rev-vdW-DF2 predicts that HCHO* → CH2* + O* on ethylbenzene-precovered Mo(110) (1.7 molecules/nm²) (1.75 nm² cell, PhEt: ethylbenzene) (remark: this method missed its lab check on clean surfaces' barriers; the search may have missed a lower arrangement of the layer; the clean surface's cell may differ in width) has a change in transition-state energy from the clean surface, with both energies relative to the gas of 0.05 eV.
rev-vdW-DF2 predicts that the reaction Ru(cymene)(tmm)* + O* → Ru(cyclo[C(C(CH3)2)CHCHC(CH3)CHCH])(tmm)* + OH* on Ru(0001) precovered with 7.5 O per nm² (1.59 nm² cell, cymene: p-cymene, tmm: trimethylenemethane) (remark: this method missed its lab check on clean surfaces' barriers; the clean surface's cell may differ in width; the clean surface's value is doubtful) has a change in transition-state energy from the clean surface, with both energies relative to the gas of 0.86 eV.
optB88-vdW//rev-vdW-DF2 predicts that the surface reaction Rh(hfac)(CO)2* -> Rh(CF3C(O)CC(CF3)O)(CO)2* + H* over the (211) facet of Rh precovered with 5.6 CO per nm² (1.78 nm² cell, hfac: hexafluoroacetylacetonate) (remark: the same calculation in rev-vdW-DF2 missed its lab check on clean surfaces' barriers; it binds differently on the clean surface) has a change in transition-state energy from the clean surface, with both energies relative to the gas of 1.11 eV.
RPBE//rev-vdW-DF2 predicts that Al(CH3)2Cl* → Al(CH3)2* + Cl* on Br-precovered, Al-terminated Al3Ta(110) (7.2 Br/nm²) (simulation cell of 1.4 nm² in the surface plane) (remark: the layer has a lower arrangement that the search missed; the surface itself rearranges; counts from the reactant's rearranged layer; may include a further rebuilding of the surface; the clean surface was searched harder than the layer; it binds differently on the clean surface; the clean surface's value is doubtful) has a change in transition-state energy from the clean surface, with both energies relative to the gas of 1.01 eV.
RPBE//rev-vdW-DF2 predicts that N2H4 decomposition (N2H4* → 2 NH2*) on Ir(211) predosed with 1.6 EtCp per nm² (simulation cell of 1.82 nm² in the surface plane) (remark: the clean surface's cell may differ in width) has a change in transition-state energy from the clean surface, with both energies relative to the gas of 0.49 eV.
optB88-vdW//rev-vdW-DF2 predicts that the reaction SiH3N(CH3)2* → N(CH3)2* + SiH3* on Co/Si-terminated CoSi(100) precovered with 1.9 (Cp) per nm² (1.56 nm² cell) (remark: the same calculation in rev-vdW-DF2 missed its lab check on clean surfaces' barriers; the clean surface's cell may differ in width) has a change in transition-state energy from the clean surface, with both energies relative to the gas of 0.20 eV.
optB88-vdW//rev-vdW-DF2 gives the surface step SiH4* + Br* → SiH3* + HBr* on Si-terminated tetragonal WSi2(112) with 6.4 Br per nm² already adsorbed (simulation cell of 1.24 nm² in the surface plane) (remark: the same calculation in rev-vdW-DF2 missed its lab check on clean surfaces' barriers; the layer has a lower arrangement that the search missed; the barrier may be too high, as the path starts above the reactants' lowest state; the surface itself rearranges; the layer rearranges into a higher form than its reference, and a lower one may exist) a change in transition-state energy from the clean surface, with both energies relative to the gas of 1.50 eV.
r²SCAN+rVV10//rev-vdW-DF2 gives the reaction SiH2I2* → SiHI2* + H* on Si-terminated tetragonal MoSi2(112) precovered with 8.1 Cl per nm² (1.24 nm² cell) (remark: the same calculation in rev-vdW-DF2 missed its lab check on clean surfaces' barriers; the layer has a lower arrangement that the search missed; the surface itself rearranges; the layer rearranges into a higher form than its reference, and a lower one may exist; may include a further rebuilding of the surface; the clean surface was searched harder than the layer; it binds differently on the clean surface) a change in transition-state energy from the clean surface, with both energies relative to the gas of 2.25 eV.